Calculated properties

ωB97X-D3(BJ) predicts that the gas-phase ligand exchange SiH2I2 + TiCl4 → SiHClI2 + TiHCl3 has a first reactant's reacting Si–H bond length of 1.48 Å, a Mayer bond index for the Si-H bond that reacts in the first reactant of 0.94, a Hirshfeld charge of Si in the first reactant of 0.24 e, a length of the reacting Ti–Cl bond in the second reactant of 2.16 Å, a Mayer bond order of the reacting Ti-Cl bond in the second reactant of 1.20 and a Hirshfeld partial charge on the Ti atom of the second reactant of 0.42 e.
PBEsol with a finer k-mesh on r²SCAN+rVV10 geometries predicts that a short-circuited RuAl(110)/Hf0.5Zr0.5O2(001)/RuAl(110) capacitor with a ferroelectric Pca2_1 film (thickness 8 cation planes, ordered alloy, CsCl-structured RuAl at the film's in-plane lattice, abrupt single-domain model, polarization from the cubic fluorite reference, 1/2 H per outermost cation added at the top interface, P pointing up, toward the top interface) (remark: not checked against measurements; includes any change in the interface's reconstruction) has a ΔE relative to the stoichiometric interface, H2 reference at 0 K, uncorrected of -0.66 eV per H added.
DFT (r2SCAN) predicts that nitrogen substituting for oxygen in amorphous indium zinc oxide with In:Zn = 1:2 (charge +1, as N bonded to an O, with O bonded to Zn at 2.05 Å, In at 2.10 Å, Zn at 2.10 Å, Zn at 2.43 Å, and N bonded to Zn at 1.96 Å, In at 2.17 Å, In at 2.35 Å) (remark: a learned potential made the glass) has a d(O–N) of 1.565 Å, a highest local vibrational mode frequency of the defect (harmonic, frozen host) of 723 cm-1, a net Bader charge of that oxygen atom of -0.93 e and a net Bader charge of that nitrogen atom of -0.89 e.
DD-RSH-CAM predicts that Li on Zr's site in ZrO2 [P42/nmc] (remark: this charge state isn't settled) has a Li off-site displacement, q = +2 of 0.60 Å, a d_min(Li–O), q = 0 of 1.89 Å and a Li off-site displacement, q = 0 of 0.61 Å.